Computed values

## hydroxylated monoclinic HfO2(001), with 7.6 bridging OH per nm², then modified (OH replaced by F: 0.9 per nm²), recoil ejection of HfF from the surface, kick along the outward normal to the group HfF as a whole with ligands that it shared with its neighbours, which has 5 Hf-O and 1 F-Hf bonds to the surface and whose Hf lies 1.75 Å below the highest atom, 1.06 nm² cell at 0 K
RPBE on r²SCAN geometries results
remark: not checked against measurements
frozen-atom removal energy (to take neutral HfF far away with every atom frozen): 17.76 eV

## amorphous SiO2 with a surface OH density of 4.1 nm⁻², etch step (*O)2SiF2 + Cl2(g) → (*O)SiClF2 + *OCl (Cl2 breaking the Si-O back bond; once the site has reacted with 1 HF), at the Si that starts bonded to F at 1.57, F at 1.58, O at 1.60 and O at 1.61 Å, whose 1.60 Å bond breaks, 1.45 nm² cell
rev-vdW-DF2//r²SCAN+rVV10 results
remark: r2SCAN+rVV10 missed its lab check on barriers; a higher saddle may lie on the way; a lower path may exist; a spin crossing wasn't calculated; one patch of a glass that a learned potential made; one site of one small amorphous model; the surface is metastable, as it has a lower form
activation barrier (from the adsorbed state): 3.08 eV
transition-state energy (relative to the separated reactants): 2.62 eV
reverse barrier: 1.52 eV
overall barrier (largest rise from any state to a later one): 3.08 eV